DFT results

Pt₂IrZn (Cmmm); vdW-DF2; electronic density of states near the Fermi level (within about 0.2 eV) 0.875 states/eV per atom; mean magnitude of the group velocity on the Fermi surface 4.568 10⁵ m/s; polarization-averaged intraband plasma energy 6.471 eV; ρ × λ (directional average) 6.789 10⁻¹⁶ Ω m²